DFT results

At the HSE06-D3(BJ)//r²SCAN+rVV10 level, the reaction OH* + AcOH → OAc* + H2O (AcOH = acetic acid) on amorphous Ta₂O₅ surface with an OH density of 4.7 nm⁻² (surface cell area 1.27 nm²) (remark: not checked against measurements; one patch of a glass that a learned potential made; the slab has a lower form) shows a reaction energy with the products still adsorbed, referenced to the separated reactants of -1.16 eV, a ΔE, separated reactants → separated products of -0.02 eV, an energy of the separated products relative to the separated reactants, with surface annealing of -0.28 eV and a ΔE_des (gaseous product) of 1.14 eV.